3C-SiC, K-on-Si substitution (KSi) | r2SCAN with HSE06 band edges | charge-state transition level (+/0) referenced to the VBM: 1.50 eV | charge-state transition level (+/0) under the CBM: 0.73 eV | charge-state transition level (0/-) referenced to the VBM: 2.04 eV | charge-state transition level (0/-) under the CBM: 0.19 eV
monoclinic HfO2, Se-on-O substitution (SeO), O site, CN = 3 (Hf), d_avg = 2.08 Å, M = 0 μB (q = +4), 1 μB (q = +3), metastable at q = +4 | DD-r2SCAN (remark: it has rearranged away from the named sites; one charge is never the lowest (negative U)) | charge-state transition level (4+/3+) referenced to the VBM: 2.18 eV | charge-state transition level (4+/3+) under the CBM: 4.40 eV
beta-Si3N4 in P63/m, Hg on Si's site, net spin 1 μB at charge -1 and 0 μB at charge -2 | DD-r2SCAN | charge-state transition level (-/2-) referenced to the VBM: 2.05 eV | charge-state transition level (-/2-) under the CBM: 4.90 eV
zinc-blende SiGe, Se-on-Si substitution (SeSi), ordered-alloy cell, N↑ − N↓ equivalent to 1 μB with defect charge +1 and 0 μB with defect charge 0 | HSE06 hybrid DFT | charge-state transition level (+/0) referenced to the VBM: 0.79 eV | charge-state transition level (+/0) under the CBM: 0.30 eV
Si, Zr interstitial defect (Zr_i), charge-state-specific ground-state geometry | HSE06 hybrid DFT (remark: the spin is unsure) | charge-state transition level (2+/+) referenced to the VBM: 0.27 eV | shift per unit pressure of the (+2/+1) defect level measured from the valence band edge, ET − EV: -13 meV/GPa | pressure coefficient of the energy separation from the (+2/+1) level up to the CBM: -4 meV/GPa [measured: Si (Fd-3m): defect level above the valence band = 0.32 eV (single crystal, for Zr, double donor, interstitial Zr, DLTS)]
2H-WS2 in P63/mmc, no. 194, Pd-on-W substitution (PdW) | r2SCAN+rVV10 with HSE06 band edges (remark: less sure for a partly filled d or f shell; a charge may not be stable) | charge-state transition level (+/0) referenced to the VBM: 0.08 eV | charge-state transition level (+/0) under the CBM: 1.50 eV | charge-state transition level (-/2-) referenced to the VBM: 1.40 eV | charge-state transition level (-/2-) under the CBM: 0.18 eV
CH3 on S's site in free-standing monolayer 2H-MoS2 | rev-vdW-DF2 (remark: the same atoms are lower as another defect; such values missed their lab check) | charge-state transition level (+/0) referenced to the VBM: 0.95 eV | charge-state transition level (+/0) under the CBM: 0.78 eV | Fermi-level position of the +1/0 charge-state transition, with the vacuum level as zero: -5.21 eV | charge-state transition level (0/-) referenced to the VBM: 1.88 eV | charge-state transition level (0/-) under the CBM: -0.15 eV | Fermi-level position of the 0/-1 charge-state transition, with the vacuum level as zero: -4.28 eV
InGaZnO4 in P2/m, no. 10, Zn on the Ga site adjacent to Zn on the Ga site (ZnGa–ZnGa), ordered cations, ground-state configuration in each charge state | HSEsol (remark: its two charges lie on unlike sites or axes; not checked against measurements) | charge-state transition level (0/-) referenced to the VBM: 0.66 eV | shift per unit pressure of the (0/-1) defect level measured from the valence band edge, ET − EV: -6 meV/GPa | pressure coefficient of the energy separation from the (0/-1) level up to the CBM: 29 meV/GPa
HfZrO4 in Pc, vacancy of O, on the O site with 2 Hf + 2 Zr neighbours at a mean 2.19 Å, net spin 1 μB at charge +1 and 0 μB at charge 0, in a metastable form at charge +1 | r2SCAN meta-GGA (remark: this method missed its lab check) | charge-state transition level (+/0) referenced to the VBM: 3.07 eV | charge-state transition level (+/0) under the CBM: 1.40 eV
N_Se in free-standing monolayer 2H-WSe2 under 4% biaxial tensile strain | HSE06 hybrid DFT (remark: such values missed their lab check) | charge-state transition level (0/-) referenced to the VBM: 0.91 eV | charge-state transition level (0/-) under the CBM: 0.57 eV | Fermi-level position of the 0/-1 charge-state transition, with the vacuum level as zero: -4.68 eV
monoclinic ZrO2 in P21/c, Sn on Zr's site, in its lowest form at each charge | HSEsol (remark: not checked against measurements) | charge-state transition level (+/0) referenced to the VBM: 0.20 eV | shift per unit pressure of the (+1/0) defect level measured from the valence band edge, ET − EV: -2 meV/GPa | pressure coefficient of the energy separation from the (+1/0) level up to the CBM: 8 meV/GPa